Y3ScAl2N6 (C2/m) by DFT-r2SCAN => volume per atom 12.4 Å3/atom
Zr2MoRh (Fm-3m) by PET-MAD-S 1.6 (machine-learned potential) => volume per atom 18.1 Å3/atom